orthorhombic LaGaAl intermetallic (Amm2) | r²SCAN | DOS within ~0.4 eV of E$_F$ 0.545 states/eV per atom | free-carrier plasma energy averaged over all directions 3.773 eV | (ρλ)_avg over directions 18.30 10⁻¹⁶ Ω m²
tetragonal Hg$_4$RhNi intermetallic (I4/mmm) | HISS | DOS within ~0.4 eV of E$_F$ 0.299 states/eV per atom
orthorhombic iron iodide FeI$_4$ (Cmmm) | rVV10 | DOS within ~0.4 eV of E$_F$ 1.046 states/eV per atom | maximum phonon frequency at Γ (simulation cell) 190.3 cm^-1 | maximum atom-resolved spin moment 2.325 μB
In5Ga2P3Bi4 (R3m) | HSE06 | DOS within ~0.4 eV of E$_F$ 0.116 states/eV per atom
NbVB4 (Pmma), 2 + 2 superlattice | LDA (VWN) | DOS within ~0.4 eV of E$_F$ 0.439 states/eV per atom
orthorhombic Ca$_3$SeSi$_2$C (Cmmm) | r²SCAN | DOS within ~0.4 eV of E$_F$ 0.206 states/eV per atom | maximum phonon frequency at Γ (simulation cell) 1060 cm^-1
tetragonal HfTa$_2$Cu intermetallic (P4/mmm) | r²SCAN | DOS within ~0.4 eV of E$_F$ 0.906 states/eV per atom | maximum phonon frequency at Γ (simulation cell) 191.3 cm^-1
orthorhombic BaHfAu$_2$Ga$_2$ intermetallic (Amm2) | WC | DOS within ~0.4 eV of E$_F$ 0.457 states/eV per atom
SrNiSiGe2 (Fmm2) | TM | DOS within ~0.4 eV of E$_F$ 0.345 states/eV per atom
monoclinic strontium silver lead germanide SrAg$_2$PbGe (C2) | vdW-DF3-opt2 | DOS within ~0.4 eV of E$_F$ 0.328 states/eV per atom
CaMgAu2 (C2/m) | GGA-PBEsol | DOS within ~0.4 eV of E$_F$ 0.438 states/eV per atom
Y10PN (P2/m), +1% biaxial strain in the (001) plane | r²SCAN | DOS within ~0.4 eV of E$_F$ 1.216 states/eV per atom | strain energy E$_s$ 2.291 meV atom⁻¹ | half-trace of the in-plane stress tensor (compression negative) 1.148 GPa